Within LDA, wurtzite tin carbide is found to have a total-energy difference E − E_Imm2 of -261.6 meV per atom. Within r2SCAN+rVV10, ZnSiO3 (zinc metasilicate) [Imm2] (started as Cm) (remark: doubtful: it includes the strain energy of another functional's geometry) is found to have a total-energy difference E − E_Imm2 of -0.020 meV per atom. Within r2SCAN, HfO6Pb2Ti [R3m] (remark: doubtful: it includes the strain energy of another functional's geometry) is found to have a total-energy difference E − E_Imm2 of -0.31 meV per atom. CaSrSn2Se6 [P4/mmm] was studied in vdW-DF (remark: doubtful: it includes the strain energy of another functional's geometry), where its total-energy difference E − E_Imm2 equals 264.0 meV per atom. Within PBEsol, Si2Sn [I4/mmm] (remark: doubtful: it includes the strain energy of another functional's geometry) is found to have a total-energy difference E − E_Imm2 of 179.3 meV per atom. Within LDA, 2H-SiC [P63mc] (started as wurtzite) is found to have a total-energy difference E − E_Imm2 of -659.0 meV per atom. MgSiO3 (magnesium metasilicate) [Imm2] (started as Cm) was studied in PBE+D3, where its total-energy difference E − E_Imm2 equals 0.00 meV per atom. GeC (germanium carbide) [P63/mmc] was studied in vdW-DF-cx (remark: doubtful: it includes the strain energy of another functional's geometry), where its total-energy difference E − E_Imm2 equals 443.3 meV per atom. Within GFN1-xTB (tight binding), SnGe [F-43m] is found to have a total-energy difference E − E_Imm2 of -29.30 meV per atom. Within MS2, zinc-blende GeSi (remark: doubtful: it includes the strain energy of another functional's geometry) is found to have a total-energy difference E − E_Imm2 of 15.35 meV per atom. Within PBEsol, Ca3ZnO4 [Pm-3m] (remark: doubtful: it includes the strain energy of another functional's geometry) is found to have a total-energy difference E − E_Imm2 of -43.42 meV per atom. CdMg2Te6W [Pmmn] was studied in PBE (remark: doubtful: it includes the strain energy of another functional's geometry), where its total-energy difference E − E_Imm2 equals -8.30 meV per atom.